Simulation summary

According to r2SCAN+U, ScAlCr2O6 (space group #146) (evaluated at temperature T = 300 K) has a percentage ratio of third-order to harmonic forces under classical thermal sampling of 13, a percentage of the inverse lifetime of heat-carrying phonons due to four-phonon collisions of 2 and a percentage contribution of tunneling to thermal conductivity of 1.

According to r2SCAN with spin–orbit coupling, holes in Pd(NO3)2 (space group #14) has a maximum PF/τ at 300 K of 14 ×10¹⁰ W/(m K² s), a maximum PF/τ at 600 K of 21 ×10¹⁰ W/(m K² s) and a maximum PF/τ at 900 K of 22 ×10¹⁰ W/(m K² s).

At the r2SCAN+U level, MgInCrO4 (space group #91) (remark: without LO-TO splitting) shows a highest-frequency Γ mode without LO–TO splitting of 706 1/cm.

According to HSE06 with spin–orbit coupling, electrons in CdSnGeAsP (space group #1) has a thermopower S with 1e+18 carriers/cm³ at 900 K of -51 μV/K, a thermopower S with 1e+19 carriers/cm³ at 900 K of -75 μV/K, a thermopower S with 1e+20 carriers/cm³ at 900 K of -165 μV/K and a thermopower S with 1e+21 carriers/cm³ at 900 K of -83 μV/K.